Calculated properties

r2SCAN+rVV10 gives the band of the antisymmetric deformation of CH3 bonded to C (mixed with the scissor of CH2 bonded to C and N; 4 modes per cell) at the reacting site after the step O-H* + SiMe3(NEt2) → O-SiMe2(NEt2)* + CH4 on α-cristobalite SiO2(101) with 4.9 single silanols per nm² (1.6 nm² cell) (remark: not checked against measurements; the product may have lower forms) an integrated IR absorption intensity per cell, polarised along the surface normal of 6.0 km/mol.